DFT results

At the BEEF-vdW level, a (100) slab of AuAg₂SiSe₄ in No. 121 (14.4 Å film) shows an electronic density of states near the Fermi level (within about 0.2 eV) of 0.532 states/eV per atom.
At the HSE06 level, a (112̄0) slab of intermetallic SrAu₂Ga₂Sn in No. 164 (4.5 Å film) shows an electronic density of states near the Fermi level (within about 0.2 eV) of 0.418 states/eV per atom.
According to optB88-vdW, a (100) slab of intermetallic YRh₂Zn₄ in No. 136 (7.4 Å film) (remark: doubtful) has an electronic density of states near the Fermi level (within about 0.2 eV) of 0.423 states/eV per atom.
According to PBEsol, intermetallic MnCo in No. 164 has an electronic density of states near the Fermi level (within about 0.2 eV) of 1.525 states/eV per atom and an average band velocity magnitude at E_F of 2.418 10⁵ m/s.
According to WC, intermetallic BaCaZn in No. 12 (remark: doubtful: it relaxed to a cell whose proportions differ from the given one's by over 8%) has an electronic density of states near the Fermi level (within about 0.2 eV) of 1.048 states/eV per atom.
According to r2SCAN, a (101̄1) slab of intermetallic Nb₄Rh in No. 166 (11.4 Å film) has an electronic density of states near the Fermi level (within about 0.2 eV) of 0.988 states/eV per atom.
At the PBEsol level, a (001) slab of intermetallic BaSnBi₂ in No. 63 (9.0 Å film) shows an electronic density of states near the Fermi level (within about 0.2 eV) of 0.544 states/eV per atom.
At the LDA level, TaWS₂Se₂ in No. 8 shows an electronic density of states near the Fermi level (within about 0.2 eV) of 0.480 states/eV per atom.
At the r²SCAN+SOC level, intermetallic Au₃Ag₂ in No. 139 (remark: doubtful) shows an electronic density of states near the Fermi level (within about 0.2 eV) of 0.291 states/eV per atom.
According to r2SCAN, a (100) slab of Ba₂Sc₂Sb₂P in No. 139 (9.8 Å film) has an electronic density of states near the Fermi level (within about 0.2 eV) of 0.741 states/eV per atom.
According to WC, a (110) slab of intermetallic Rh₄PtAl₅ in No. 123 (8.3 Å film) has an electronic density of states near the Fermi level (within about 0.2 eV) of 0.461 states/eV per atom.
At the r2SCAN level, intermetallic Mg₄Pd₂GaAl in No. 187 shows an electronic density of states near the Fermi level (within about 0.2 eV) of 0.303 states/eV per atom.
At the BEEF-vdW level, a (110) slab of LaRhGe (lanthanum rhodium germanide) in No. 109 (4.6 Å film) shows an electronic density of states near the Fermi level (within about 0.2 eV) of 0.930 states/eV per atom.
According to PBEsol, intermetallic La₂Rh in No. 166 (remark: doubtful: it relaxed to a cell whose proportions differ from the given one's by over 8%) has an electronic density of states near the Fermi level (within about 0.2 eV) of 1.024 states/eV per atom, an average band velocity magnitude at E_F of 3.780 10⁵ m/s, an arithmetic mean of the Voigt and Reuss shear moduli of 13.02 GPa, a Hill Young's modulus E_H of 33.85 GPa, a stiffness matrix element C11 of 64.11 GPa and a stiffness matrix element C12 of 38.13 GPa.
According to r2SCAN, a (010) slab of intermetallic Zr₄ZnIn in No. 12 (7.8 Å film) has an electronic density of states near the Fermi level (within about 0.2 eV) of 0.828 states/eV per atom.
At the PBEsol level, Rb₂NaHgF₆ (rubidium sodium mercury fluoride) in No. 87 shows an electronic density of states near the Fermi level (within about 0.2 eV) of 0.838 states/eV per atom, an arithmetic mean of the Voigt and Reuss shear moduli of 8.11 GPa, a Hill Young's modulus E_H of 22.69 GPa, a stiffness matrix element C11 of 50.94 GPa, a stiffness matrix element C12 of 26.17 GPa and a stiffness matrix element C13 of 33.89 GPa.
According to HSE06, a (101̄0) slab of Mg₃ZnAl₃Ge₂ (magnesium zinc aluminum germanide) in No. 189 (11.7 Å film) (remark: doubtful) has an electronic density of states near the Fermi level (within about 0.2 eV) of 0.227 states/eV per atom.
At the r2SCAN level, a (101) slab of intermetallic MoAl₄ in No. 87 (12.4 Å film) shows an electronic density of states near the Fermi level (within about 0.2 eV) of 0.488 states/eV per atom.
At the PBEsol+D3(BJ) level, a (100) slab of PbO₂ (lead oxide) in No. 62 (12.2 Å film) shows an electronic density of states near the Fermi level (within about 0.2 eV) of 0.236 states/eV per atom.
According to optPBE-vdW, a thin film exposing the (100) face of intermetallic PdAu₄Ag₃ (about 10 Å thick ({110} on the underlying tetragonal axes)) has an electronic density of states near the Fermi level (within about 0.2 eV) of 0.263 states/eV per atom.
According to PBEsol, a thin film exposing the (100) face of intermetallic ZrTiAg (about 9 Å thick, with Hg for the outermost Ag) (remark: doubtful) has an electronic density of states near the Fermi level (within about 0.2 eV) of 1.079 states/eV per atom and a maximum atom-resolved spin moment of 0.717 Bohr magnetons.
At the PBEsol level, intermetallic Pt₃Cu₂ in No. 166 shows an electronic density of states near the Fermi level (within about 0.2 eV) of 0.823 states/eV per atom, an arithmetic mean of the Voigt and Reuss shear moduli of 86.23 GPa, a Hill Young's modulus E_H of 231.1 GPa, a stiffness matrix element C11 of 412.5 GPa, a stiffness matrix element C12 of 178.3 GPa and a stiffness matrix element C13 of 158.2 GPa.
According to rVV10, a (100) slab of UCuPO in No. 129 (5.6 Å film) has an electronic density of states near the Fermi level (within about 0.2 eV) of 0.688 states/eV per atom, a spin polarisation in the vicinity of the Fermi level of 68.49 % and a maximum atom-resolved spin moment of 1.804 Bohr magnetons.
According to r²SCAN+rVV10, a (112̄0) slab of HfV₃In₂C₂ (hafnium vanadium indium carbide) in No. 156 (6.1 Å film) has an electronic density of states near the Fermi level (within about 0.2 eV) of 0.619 states/eV per atom.
At the HSE06 level, a (100) slab of intermetallic MnAu₃ in No. 139 (8.0 Å film) (remark: doubtful) shows an electronic density of states near the Fermi level (within about 0.2 eV) of 0.348 states/eV per atom.
According to HISS+SOC, intermetallic LaRhSn₃ in No. 107 has an electronic density of states near the Fermi level (within about 0.2 eV) of 0.269 states/eV per atom.
At the optB88-vdW level, a (101̄0) slab of Hf₃IrAl₃Si₂ (hafnium iridium aluminum silicide) in No. 189 (5.7 Å film) shows an electronic density of states near the Fermi level (within about 0.2 eV) of 0.444 states/eV per atom.
At the HSE06 level, a (112̄0) slab of Zr₄C₂SbS in No. 187 (5.1 Å film) shows an electronic density of states near the Fermi level (within about 0.2 eV) of 0.331 states/eV per atom.
At the r²SCAN+rVV10 level, a (010) slab of intermetallic Co₂Pt₆Ni in No. 69 (5.6 Å film) shows an electronic density of states near the Fermi level (within about 0.2 eV) of 0.807 states/eV per atom, a spin polarisation in the vicinity of the Fermi level of -50.22 % and a maximum atom-resolved spin moment of 2.267 Bohr magnetons.
According to r2SCAN, a (100) slab of intermetallic MoCo₂Ni in No. 119 (3.5 Å film) has an electronic density of states near the Fermi level (within about 0.2 eV) of 0.945 states/eV per atom, a spin polarisation in the vicinity of the Fermi level of -35.81 % and a maximum atom-resolved spin moment of 1.894 Bohr magnetons.
At the PBEsol level, a (11-20) film of BaAuGa2 (about 9 Å thick (on the ordered crystal's own axes), with Cd for the outermost Ga) shows an electronic density of states near the Fermi level (within about 0.2 eV) of 0.648 states/eV per atom.
According to HSE06, a (010) slab of intermetallic Sr₂AgAl in No. 11 (9.3 Å film) has an electronic density of states near the Fermi level (within about 0.2 eV) of 0.575 states/eV per atom.